3R-YCuO2, (0001)-plane biaxial strain: +2%
functional: HSE06
CBM effective mass: 0.68 m₀

beta1-K2UF6
functional: mBEEF
highest spin magnetic moment among all atomic sites: 1.970 μ_B

Nb-Ni compound Nb7Ni (space group R-3m), +1% [11-20] uniaxial strain, lateral dimensions fixed
functional: HSE06
DOS within ~0.4 eV of E_F: 0.742 states/eV per atom
total energy per atom referenced to zero strain: 1.303 meV/atom
axial stress under uniaxial loading (tensile positive): 2.483 GPa

rhodium silver germanide (Rh2AgGe) (space group Pm-3m)
functional: PBEsol
bulk modulus B_0: 196 GPa

molybdenum iron boride (Mo2FeB2) (space group P4/mbm), (110)-plane biaxial strain: +2.4%
functional: mBEEF
net magnetization: 0.46 μB per atom

Mg4SeSTe2 (space group P1)
functional: HSE06
formation energy per atom: -1.22 eV/atom

C20H20F6O4PS12 (space group P-1), uniaxial strain ∥ [010]: +0.75%
functional: HSE06+D3(BJ)
calculated band gap E_g: 0.00 eV

Co-Ga-Pb compound Co4Ga3Pb (space group P4/mmm)
functional: OFR2
DOS within ~0.2 eV of E_F: 0.528 states/eV per atom
electron spin polarization in an energy window around E_F: -19.17 %
highest spin magnetic moment among all atomic sites: 0.719 μ_B